First-principles data

## RuO4/Si(100)-(2×1)-Cl (one Cl bonded to each dimer atom), associative (non-dissociative) adsorption at 0.85 nm⁻²
r²SCAN+rVV10 results
remark: at best metastable, as a reacted form is lower in r2SCAN+rVV10; a bond of the surface opens
surface deformation energy: 2.91 eV
deformation energy of the adsorbate: 3.33 eV
interaction energy of the strained adsorbate and surface in the distortion/interaction analysis: -8.05 eV
non-local van der Waals contribution to the adsorption energy: -0.37 eV
ΔZPE of adsorption: 0.03 eV
top harmonic vibrational wavenumber of the adsorbate: 992 cm⁻¹

## AlHMe2 adsorbed on amorphous Al2O3 with 7.2 OH per nm², associative (non-dissociative) adsorption at 0.90 nm⁻²
r²SCAN+rVV10 results
remark: one small patch, and a learned potential made the glass; the surface is metastable, as it has a lower form; a bond of the surface opens
surface deformation energy: 0.32 eV
deformation energy of the adsorbate: 0.43 eV
interaction energy of the strained adsorbate and surface in the distortion/interaction analysis: -2.89 eV
non-local van der Waals contribution to the adsorption energy: -0.32 eV

## NH adsorbed on α-cristobalite SiO2(101) with 4.9 single silanols per nm², coverage 0.61 per nm², intact
r²SCAN+rVV10 results
remark: at best metastable, as a reacted form is lower in r2SCAN+rVV10
surface deformation energy: 0.10 eV
deformation energy of the adsorbate: 0.00 eV
interaction energy of the strained adsorbate and surface in the distortion/interaction analysis: -0.46 eV
non-local van der Waals contribution to the adsorption energy: -0.06 eV
ΔZPE of adsorption: 0.07 eV
top harmonic vibrational wavenumber of the adsorbate: 3277 cm⁻¹

## atomic F adsorbed on amorphous HfO2 with 6.7 F per nm², areal density of adsorbates: 0.84 nm⁻²
r²SCAN+rVV10 results
remark: one small patch, and a learned potential made the glass; the surface is metastable, as it has a lower form
surface deformation energy: 2.00 eV
interaction energy of the strained adsorbate and surface in the distortion/interaction analysis: -4.91 eV
non-local van der Waals contribution to the adsorption energy: -0.06 eV
ΔZPE of adsorption: 0.05 eV
top harmonic vibrational wavenumber of the adsorbate: 565 cm⁻¹